reactant-side complex in the gas-phase protolytic ligand exchange HfCl4 + HN(CH3)2 → Hf(N(CH3)2)Cl3 + HCl, in the singlet electronic state / r²SCAN-D4//ωB97X-D3(BJ) (remark: not checked against measurements) / ΔH(298 K) relative to separated reactants -104.4 kJ/mol
reactant-side complex (gas-phase ligand exchange, WH3Cl2 + BH3 → WH4Cl + BH2Cl), doublet state / PW6B95-D3(BJ)//ωB97X-D3(BJ) (remark: not checked against measurements; a structure keeps a stray imaginary mode; strong spin-orbit coupling is left out) / ΔH(298 K) relative to separated reactants -158.1 kJ/mol
product complex of the gas-phase protolysis Nb((CH3)3CN)(N(CH3)2)3 + HI → Nb((CH3)3CN)(N(CH3)2)2I + HN(CH3)2, in the singlet electronic state / ωB97M-V//ωB97X-D3(BJ) (remark: not checked against measurements) / ΔH(298 K) relative to separated reactants -157.8 kJ/mol
reactant-side complex (gas-phase ligand exchange, RuH2Cl2 + AlH3 → RuH3Cl + AlH2Cl), triplet state / PBE0-D3(BJ)//ωB97X-D3(BJ) (remark: not checked against measurements) / ΔH(298 K) relative to separated reactants -91.8 kJ/mol
the reactant complex of the gas-phase oxidative addition Cu(hfac) + SiH2Cl2 → CuH(SiHCl2)(hfac), singlet; hfac: hexafluoroacetylacetonate / ωB97M-V//ωB97X-D3(BJ) (remark: not checked against measurements) / ΔH(298 K) relative to separated reactants -67.4 kJ/mol
reactant-side complex (gas-phase ligand exchange, Al(C2H5)(CH3)Cl + Zn(C2H5)2 → Al(C2H5)2Cl + Zn(C2H5)(CH3)), in the singlet electronic state / ωB97M-V//ωB97X-D3(BJ) (remark: not checked against measurements) / ΔH(298 K) relative to separated reactants -71.0 kJ/mol
the product complex of the gas-phase abstraction ZrF4 + SiCl3 → ZrF3 + SiCl3F, doublet / ωB97M-V//ωB97X-D3(BJ) (remark: not checked against measurements) / ΔH(298 K) relative to separated reactants -22.5 kJ/mol
reactant complex (RC) of the protolysis Ru(OH)2Cl2(g) + H2O(g) → Ru(OH)3Cl(g) + HCl(g), in the singlet electronic state / r²SCAN-D4//ωB97X-D3(BJ) (remark: not checked against measurements) / ΔH(298 K) relative to separated reactants -95.0 kJ/mol
the product complex of the gas-phase ligand exchange RuH(O)F3 + BH3 → RuH2(O)F2 + BH2F, singlet / PW6B95-D3(BJ)//ωB97X-D3(BJ) (remark: not checked against measurements; a species has a lower, rearranged form) / ΔH(298 K) relative to separated reactants -212.9 kJ/mol
reactant complex of the gas-phase ligand exchange Mo((CH3)3CN)2(N(CH3)2)2 + SiH2Cl2 → MoH((CH3)3CN)2(N(CH3)2) + SiHCl2N(CH3)2, in the singlet electronic state / PBE0-D3(BJ)//ωB97X-D3(BJ) (remark: not checked against measurements) / ΔH(298 K) relative to separated reactants -34.4 kJ/mol
the product complex of the gas-phase ligand exchange Nb(CH3)Cl4 + Al(CH3)3 → Nb(CH3)2Cl3 + Al(CH3)2Cl, singlet / PW6B95-D3(BJ)//ωB97X-D3(BJ) (remark: not checked against measurements) / ΔH(298 K) relative to separated reactants -115.0 kJ/mol
product complex of the gas-phase abstraction Cu(P(CH3)3)(acac) + O → Cu(CH3C(O)CHC(CH2)O)(P(CH3)3) + OH, triplet; acac: acetylacetonate / r²SCAN-D4//ωB97X-D3(BJ) (remark: not checked against measurements) / ΔH(298 K) relative to separated reactants -268.1 kJ/mol